Calculated properties

interstitially incorporated Co in amorphous SnO2 (charge state +3, averaged over the lowest-energy site in each cell) was studied in r²SCAN (remark: this method missed its lab check; a learned potential made the glass), where its nearest-neighbor distance of Co equals 1.84 Å.